Computed values

crystal	symmetry	theory	formation energy [eV/atom]
tetragonal Cu₂ZnAsS₄	I4̄2m	DFT (r2SCAN)	-0.4